Computed values

LDA run on ScIn3Al4N8 (C2), O substituting for N (site 1 of 4), 1 in 16 finished: calculated width of the largest electronic gap close to E_F = 1.571 eV, calculated highest occupied to lowest unoccupied eigenvalue gap = 0.000 eV
HSE run on LiNbTe2 (P6_3/mmc) finished: calculated width of the largest electronic gap close to E_F = 0.857 eV, calculated highest occupied to lowest unoccupied eigenvalue gap = 0.857 eV